Calculated properties

When graphite (C) (P6_3/mmc) (biaxially strained by +1% in the (0001) plane) is calculated with HSE03, the computed band gap is 0.00 eV. Experiment gives unstrained C (graphite, P63/mmc) a band gap of 0.0 eV (0 K). We ran DFT (PBEsol) on BaSr2Pb3O9 (P4/mmm) (cell parameters taken from BaSr2Ti3O9) (remark: doubtful: the gap is so narrow that the bands may be crossed or inverted) and found that its computed band gap is 0.02 eV. When ZnTlGaO4 (R3m) (+2% axial strain along [11-20] at fixed cross-section) is calculated with vdW-DF-cx, the computed band gap is 0.21 eV. When cubic PbTiO3 (Pm-3m) is calculated with rev-vdW-DF2, the computed band gap is 1.63 eV. We ran AM05 on Cu2CoSn (Fm-3m) (remark: not the ground state) and found that its computed band gap is 0.00 eV. We ran WC on La4CuAlO8 (C2/m) and found that its computed band gap is 0.24 eV. When a freestanding sheet of NaGaSSe is calculated with DFT (PBEsol), the computed band gap is 0.00 eV. When a freestanding sheet of BiSbSeTe2 (ε_biax = +1% in plane) is calculated with HSEsol, the computed band gap is 0.97 eV.